DFT results

Compound, System, Functional, Remark, Thermodynamic charge-state transition energy (0/-1) from the valence band top of Si0.75Ge0.25 [eV]
Si dangling bond (backed by three Si) with B in place of the Si near the interface of SiO2 on Si0.75Ge0.25(001) strained to Si, distance from interface 2 into the Si0.75Ge0.25: 0.8 Å, TASK, one site in one model; the same calculation in HSE06 missed its lab check, 0.45
C on Si's site with added H near the interface of pseudomorphic Si0.75Ge0.25 on Si(001), at a depth of 3.4 Å in the Si from interface 1, DFT-HSE06, one site in one model; this method missed its lab check, 0.80